Calculated properties

Calculations on H substituting for F (4-fold site) in Na2ScAgF6 (R3) (1 in 24) with hybrid DFT (HSE06) yield a calculated widest gap near the Fermi level of 4.680 eV and a calculated gap between filled and empty levels of 4.680 eV.
Calculations on a (10$\bar{1}$1) slab of VScO$_3$ (R$\bar{3}$, No. 148) (8.5 Å thick) with AM05 yield a density of states within about 0.2 eV of the Fermi level of 0.502 states/eV per atom, a spin polarisation near the Fermi level of 100 % and a largest spin moment on one atom of 1.875 μB.
Calculations on a Mg-for-Au substitution (site 2 of 2) in AuCsF$_4$ (C2/m, No. 12) (1 out of 4) with TASK yield a net spin moment of the cell of 1 μB and a largest spin moment on one atom of 0.158 μB.
Calculations on BaAgBiS3 (P21/m, no. 11) with HLE17 yield a calculated smallest direct gap of 1.693 eV.
With DFT (PBEsol), we obtain for the (001) surface of Ca2MgO3 (Immm) (4.9 Å film) an ionization potential of 3.15 eV.
With HSEsol, we obtain for a (001) film of Hf2O (about 8 Å thick, with Zr for the outermost Hf) a work function of 3.20 eV.
Calculations on Pt substituting for Si (next to 4 Si and 4 Zr) in ZrSi2 (C2/c) (1 in 20) with hybrid DFT (HSE06) yield a density of states within about 0.4 eV of the Fermi level of 0.217 states/eV per atom.
Calculations on neutral antisite Ti on the Mo sublattice (8-fold site) in MoTi (Pmmn, No. 59) (32-atom host supercell, Ti-rich regime) with hybrid DFT (HSE06) (remark: doubtful: it includes the strain energy of another functional's geometry) yield a defect formation energy of 0.36 eV.
Calculations on a P-for-Si substitution (site 2 of 2) in Pt$_5$Ti$_5$Ge$_3$Si$_2$ (Cm, No. 8) (1 out of 6) with DFT (r2SCAN) yield a calculated widest gap near the Fermi level of 0.971 eV and a calculated gap between filled and empty levels of 0.000 eV.
With r2SCAN-L, we obtain for ScY$_4$La$_4$ (I4/mmm, No. 139) (remark: doubtful: it includes the strain energy of another functional's geometry) an energy of formation of 0.05 eV per atom.
Calculations on CdNa$_2$Cl$_4$ (Cmmm, No. 65) with DFT-LDA yield a volume of 22.9 Å³ per atom.
Calculations on a Pb-for-Co substitution in C15 Co$_2$Ti (1 out of 16) with DFT (r2SCAN) yield a spin polarisation near the Fermi level of -30.98 %, a net spin moment of the cell of 14.01 μB and a largest spin moment on one atom of 1.548 μB.
With HISS, we obtain for a (100) slab of orthorhombic InAgSe$_2$ (7.3 Å thick) (remark: doubtful: it includes the strain energy of another functional's geometry) a surface energy of 0.34 J/m².
Calculations on the (0001) surface of Fe2Ga3 (P-3m1) (19.5 Å film) with optB86b-vdW yield a work function of 4.72 eV.
With MS2, we obtain for Mg$_2$Ge$_3$O$_8$ (C2/m, No. 12) (remark: doubtful) a hole mass (harmonic mean over directions) of 2.571 m_e.
With hybrid DFT (HSE06), we obtain for a neutral interstitial H atom in Cu$_3$P$_2$O$_8$ (R3, No. 146) (26-atom simulation cell) (remark: not the ground state) a calculated gap between filled and empty levels of 0.000 eV, a net spin moment of the cell of 5 μB and a largest spin moment on one atom of 0.756 μB.
Calculations on a (11$\bar{2}$0) slab of NiSrH$_6$ (R$\bar{3}$m, No. 166) (4.7 Å thick) with DFT (PBEsol) yield a calculated smallest direct gap of 2.933 eV.
With MACE-MPA-0 (machine-learned potential), we obtain for a neutral Ge vacancy in Mn6Ge2P (P-62m) (27-atom cell, from the pure elements) a defect formation energy of 2.50 eV.
With hybrid DFT (HSE06), we obtain for CdAg$_2$GeSTe$_3$ (Cm, No. 8) a lattice constant a of 8.632 Å, a lattice constant b of 8.827 Å, a lattice constant c of 7.536 Å, a density of 5.679 g/cm³, a mean distance to the nearest neighbour of 2.507 Å and a mean distance from Ag to its 4 nearest neighbours of 2.732 Å.
Calculations on HfGe2SiO8 (Pm) with DFT (r2SCAN) yield a lattice constant a of 4.453 Å, a lattice constant b of 2.913 Å and a lattice constant c of 8.977 Å.
Calculations on MgZrNi2Bi2 (I-42d) with DFT (r2SCAN) yield an energy of formation of -0.42 eV per atom.
With PET-OMAD-S (machine-learned potential), we obtain for a neutral C vacancy in Ti2RhC (R-3m) (28-atom cell, from the pure elements) a defect formation energy of 2.20 eV.
With DFT (r2SCAN), we obtain for a neutral Ru vacancy in Ta2CrRu (Fm-3m) (32-atom cell) a mean outward shift of the defect site's first shell of neighbours of -0.073 Å and a largest shift of a host atom of 0.073 Å.
With DFT (PBEsol), we obtain for ZnCd$_2$Se$_3$ (Imm2, No. 44) an energy of formation of -0.60 eV per atom.